{"formula": "trigonal U2PaK3O9", "sg": "No. 164", "xc": "DFT-HSE06", "theoretical band gap [eV]": 3.90}
{"formula": "CaYCu", "sg": "I4mm", "xc": "DFT-r2SCAN", "site moments (Ca) [μB]": 0.07, "site moments (Y) [μB]": 0.05}